Simulation summary

compound  space group  case  functional  remark  result
tetragonal Hf4CN  I4_1md, no. 109  P at the N position, 1 out of 6  r2SCAN  -  density of states within about 0.4 eV of the Fermi energy 0.432 states/eV per atom
monoclinic BiIn2SbTe6  Pm, no. 6  -  r2SCAN+D3(BJ)  -  cell volume per atom 33 Å^3/atom
Ga3PAs2  -  thin film exposing the (010) face, thickness ≈ 10 Å, indexed as {10-10} in the underlying hexagonal cell, Sb substituted for the outermost As  r2SCAN  -  ionization potential (IP) 4.1 eV
MgSnP  -  thin film exposing the (10-11) face, approximately 8 Å thick, indexed in the ordered unit cell, with Si on the outermost Sn sites  PBEsol  -  work function φ 4.6 eV
tetragonal TaPd8  I4/mmm, no. 139  (100) facet, thickness t = 4.1 Å  PBEsol  -  theoretical E_g 0.0 eV
MgIrCu2  P4/mmm  neutral Ir vacancy, 32-atom cell  PBEsol  -  density of states within about 0.4 eV of the Fermi energy 0.473 states/eV per atom
orthorhombic LiAg3Bi4Zr2O8Se4  C222, no. 21  -  HSE06  doubtful: it includes the strain energy of another functional's geometry  ΔE_mix vs. I4/mmm Li2Bi2ZrO4Se2 and I4/mmm Ag2Bi2ZrO4Se2 0.840 meV per atom
hexagonal La3Co3Sb  P6_3/m, no. 176  Ge at the Sb position, 1 out of 4  HSE06  doubtful: the cells may be in different spin or electronic states, so their differences needn't come from the stated change  density of states within about 0.4 eV of the Fermi energy 0.553 states/eV per atom; spin polarisation near the Fermi level -9.22 %; total spin magnetic moment of the cell 15.46 μ_B; maximum local spin moment 2.098 μ_B
Mn4RhAu3Sb4  P-43m  -  PBEsol+DMFT  -  max. long-lived d moment (PM state) 3.990 μ_B; maximum equal-time d-shell moment 4.065 μ_B
triclinic lithium cadmium borate  P-1, no. 2  -  HSE06  -  theoretical E_g 4.2 eV
LaFe4Al8  I4/mmm  neutral Al vacancy (10-fold site), 26-atom cell  HISS  -  density of states within about 0.4 eV of the Fermi energy 0.269 states/eV per atom; spin polarisation near the Fermi level -16.07 %; maximum local spin moment 2.842 μ_B
monoclinic Nb8V2Mo  C2/m, no. 12  (100) facet, thickness t = 15.1 Å  r2SCAN+SOC  -  density of states within about 0.2 eV of the Fermi energy 1.276 states/eV per atom